## aluminum nitride, Mo_{Al} defect, charge 0, spin 1/2, about Cs symmetry, nucleus: Al with 4 N at 1.87 to 1.89 Å, 3.19 Å from the atom with the most spin, mean of 2 alike
HSE results
remark: the ground state is unsure
²⁷Al quadrupolar coupling constant: -1.88 MHz
EFG asymmetry parameter η: 0.44
atomic spin population (Voronoi partitioning): 0.004 electrons
site-projected net spin of p character (PAW sphere): 0.001 electrons